{"formula": "cubic AlCs2IO6", "sg": "Fm-3m", "xc": "r²SCAN+rVV10", "formation energy [eV/atom]": -1.2}
{"formula": "trigonal CuLi3S2", "sg": "P3m1", "xc": "r2SCAN meta-GGA", "formation energy [eV/atom]": -1.1}
{"formula": "cubic SnMnTc2", "sg": "Fm-3m", "xc": "r2SCAN meta-GGA", "formation energy [eV/atom]": 0.0}
{"formula": "tetragonal MoMn2O4", "sg": "P4122", "xc": "r²SCAN+U", "formation energy [eV/atom]": -2.0}
{"formula": "triclinic RuScMg2O6", "sg": "P1", "xc": "r2SCAN meta-GGA", "formation energy [eV/atom]": -2.5}
{"formula": "cubic BeC2N2", "sg": "P-43m", "xc": "DFT (PBE)", "formation energy [eV/atom]": -0.1}
{"formula": "orthorhombic AgCsCl2", "xc": "r2SCAN meta-GGA", "formation energy [eV/atom]": -1.5}
{"formula": "Ba2Bi2NiO6", "sg": "Ccc2", "xc": "r²SCAN+U", "formation energy [eV/atom]": -1.9}
{"formula": "orthorhombic AlGdC", "sg": "Cmcm", "xc": "r2SCAN meta-GGA", "formation energy [eV/atom]": -0.4}
{"formula": "orthorhombic MnLiAsO4", "sg": "Pnma", "xc": "r²SCAN+U", "formation energy [eV/atom]": -2.0}
{"formula": "hexagonal MoI3", "sg": "P63/mcm", "experiment": "MoI3 (phase not stated): formation enthalpy = -113 kJ/mol", "xc": "r²SCAN+U+rVV10", "formation energy [eV/atom]": -0.5}
{"formula": "cubic FeMnLiGe", "sg": "F-43m", "xc": "DFT (PBE)", "formation energy [eV/atom]": -0.1}